{"compound": "orthorhombic AuLaOS", "space_group": "Cmme, orthorhombic", "method": "vdW-DF2", "transverse elastic wave velocity in the polycrystal [km s⁻¹]": 1.888, "Θ_D (elastic) [K]": 227.3}